First-principles data

## La₂HTe₂F (P-6m2, no. 187)
DFT-r2SCAN results
electric field gradient (EFG) V_zz at hydrogen nuclei: -0.30 ×10²¹ V/m²
asymmetry parameter η of the H EFG tensor: 0.00
magnitude of C_Q(H): 0.021 MHz
highest zero-field quadrupole resonance frequency of the H nuclei: 0.015 MHz
electric field gradient (EFG) V_zz at tellurium nuclei: 7.97 ×10²¹ V/m²
asymmetry parameter η of the Te EFG tensor: 0.00

## Fr₃Rb(TeO₃)₂ (P-3m1, no. 164)
r²SCAN+rVV10 results
electric field gradient (EFG) V_zz at rubidium nuclei: -2.36 ×10²¹ V/m²
asymmetry parameter η of the Rb EFG tensor: 0.00
magnitude of C_Q(Rb): 7.61 MHz
highest zero-field quadrupole resonance frequency of the Rb nuclei: 3.80 MHz
electric field gradient (EFG) V_zz at tellurium nuclei: -36.9 ×10²¹ V/m²
asymmetry parameter η of the Te EFG tensor: 0.00

## Ag2Ga2Sn (P4/mbm)
DFT-r2SCAN results
electric field gradient (EFG) V_zz at silver nuclei: -1.02 ×10²¹ V/m²
asymmetry parameter η of the Ag EFG tensor: 0.65
electric field gradient (EFG) V_zz at gallium nuclei: 5.23 ×10²¹ V/m²
asymmetry parameter η of the Ga EFG tensor: 0.92
magnitude of C_Q(Ga): 21.6 MHz
highest zero-field quadrupole resonance frequency of the Ga nuclei: 12.2 MHz

## Cs₂LiTiSb₂ (Ibam, no. 72)
r²SCAN+rVV10 results
electric field gradient (EFG) V_zz at antimony nuclei: 9.77 ×10²¹ V/m²
asymmetry parameter η of the Sb EFG tensor: 0.52
magnitude of C_Q(Sb): 128 MHz
highest zero-field quadrupole resonance frequency of the Sb nuclei: 36.8 MHz

## VW₂Mo (Immm, no. 71)
DFT-r2SCAN results
electric field gradient (EFG) V_zz at vanadium nuclei: 0.68 ×10²¹ V/m²
asymmetry parameter η of the V EFG tensor: 0.81
magnitude of C_Q(V): 0.861 MHz
highest zero-field quadrupole resonance frequency of the V nuclei: 0.171 MHz
electric field gradient (EFG) V_zz at tungsten nuclei: -4.88 ×10²¹ V/m²
asymmetry parameter η of the W EFG tensor: 0.99

## CaIrO3 (R-3)
DFT-r2SCAN results
electric field gradient (EFG) V_zz at calcium nuclei: 0.85 ×10²¹ V/m²
asymmetry parameter η of the Ca EFG tensor: 0.00
magnitude of C_Q(Ca): 0.841 MHz
highest zero-field quadrupole resonance frequency of the Ca nuclei: 0.180 MHz
electric field gradient (EFG) V_zz at oxygen nuclei: -7.63 ×10²¹ V/m²
asymmetry parameter η of the O EFG tensor: 0.90

## Ca₃InN₃ (Cmcm, no. 63)
DFT-r2SCAN results
electric field gradient (EFG) V_zz at indium nuclei: 29.5 ×10²¹ V/m²
asymmetry parameter η of the In EFG tensor: 0.63
magnitude of C_Q(In): 550 MHz
highest zero-field quadrupole resonance frequency of the In nuclei: 88.7 MHz

## C14H19NO2 (P21)
r²SCAN+rVV10 results
electric field gradient (EFG) V_zz at nitrogen nuclei: -6.60 ×10²¹ V/m²
asymmetry parameter η of the N EFG tensor: 0.37
magnitude of C_Q(N): 3.26 MHz
highest zero-field quadrupole resonance frequency of the N nuclei: 2.75 MHz